Simulation summary

Within LAK on r2SCAN geometries, a Ga atom (bonded to 4 O; 3.91 Å from the defect) at an O vacancy holding two H (charge +2; as one H on metal and a hydroxyl; the missing O was bonded to 2 In and 1 Ga; nearest metals Ga at 1.9 Å, In at 2.0 Å, In at 2.3 Å, Ga at 3.3 Å and Zn at 3.6 Å) in a-InGaZnO4 obtained at a quenching rate of 3 K ps⁻¹ (remark: such values missed their lab check; a learned potential made the glass) is found to have a C_Q (e²qQ/h) of ⁷¹Ga of -17.6 MHz.